DFT results

Ni2GeSi [P21], +2% biaxial strain in the (001) plane by PET-OMat-S (machine-learned potential) -> strain-induced change in total energy 3.540 meV/atom, mean in-plane normal stress in the tension-positive convention 2.445 GPa
inverse spinel NiCo2O4 [#74] by PBE+U -> theoretical E_CBM − E_VBM over the mesh k-points only (may exceed the true Eg, taken as 0 if below 0.1 eV) 0.00 eV